Calculated properties

## AlMo3 (#223), Cr3Si-type, uniaxial tension along [110], other stress components relaxed
r2SCAN results
separation of the molybdenum–aluminum neighbours most extended by the load at 27.5% applied tensile strain: 3.328 angstrom